Computed values

Task: estimate the r2SCAN+rVV10 result for BiTi8O7(010) on a Ru(10-10) substrate.
Answer: work of separation 3.59 J/m², shortest distance across 2.27 Å and contact potential -1.64 eV

Q: What does r2SCAN+rVV10 give for In(110) on a K(100) substrate?
A: The work of separation is 0.821 J/m², the shortest distance across is 3.49 Å and the contact potential is 1.88 eV.

Q: What does r2SCAN+rVV10 give for cubic CdSe(100) on a ZnSe2(100) substrate?
A: The work of separation is 0.538 J/m², the shortest distance across is 2.89 Å and the interface dipole is 0.0789 eV.

Q: What does r2SCAN+rVV10 give for Pd(100) on a Cu2O(110) substrate (remark: this method failed a lab check: work of separation)?
A: The work of separation is 2.10 J/m².

Q: What does r2SCAN+rVV10 give for P63/mmc Hf3Al3C5(0001) on I4/m CsAgO(110) (remark: this method failed a lab check: work of separation)?
A: The work of separation is 1.80 J/m².

Task: estimate the r2SCAN+rVV10 result for CaI2(0001) on a SrTiO3(110) substrate.
Answer: work of separation 0.251 J/m², shortest distance across 3.35 Å and interface dipole -0.249 eV

Q: What does r2SCAN+rVV10 give for YAg(110) on a hexagonal GaN(11-20) substrate (remark: this method failed a lab check: work of separation)?
A: The work of separation is 2.23 J/m².

Task: estimate the r2SCAN+rVV10 result for Bi4Se3(0001) on a ZrRu(100) substrate.
Answer: work of separation 2.85 J/m², shortest distance across 2.61 Å and contact potential 0.858 eV

Q: What does r2SCAN+rVV10 give for CoPt(001) on a SrWO4(001) substrate (remark: this method failed a lab check: work of separation)?
A: The work of separation is 1.15 J/m².

Q: What does r2SCAN+rVV10 give for Na(110) on a Pt6Si5(001) substrate?
A: The work of separation is 1.59 J/m², the shortest distance across is 2.82 Å and the contact potential is -2.32 eV.

Task: estimate the r2SCAN+rVV10 result for Tm2O2S(0001) on an AlF3(0001) substrate.
Answer: work of separation 0.790 J/m², shortest distance across 1.78 Å and interface dipole -1.25 eV

Q: What does r2SCAN+rVV10 give for InN(10-10) on a SrTiN2(001) substrate?
A: The work of separation is 1.09 J/m², the shortest distance across is 2.34 Å and the interface dipole is 2.05 eV.

Q: What does r2SCAN+rVV10 give for SrO(100) on a KMgF3(100) substrate?
A: The work of separation is 0.620 J/m², the shortest distance across is 2.20 Å and the interface dipole is -1.15 eV.

Q: What does r2SCAN+rVV10 give for ScS(100) on an AgCu2PS4(010) substrate (remark: this method failed a lab check: work of separation)?
A: The work of separation is 0.842 J/m².

Task: estimate the r2SCAN+rVV10 result for bilayer SrBi2O4.
Answer: work of separation 0.353 J/m², shear stiffness 18.7 GPa/nm and gap between the layers' outermost nuclei 2.88 Å

Q: What does r2SCAN+rVV10 give for MgCu2(111) on a SrCO3(100) substrate (remark: this method failed a lab check: work of separation)?
A: The work of separation is 1.08 J/m².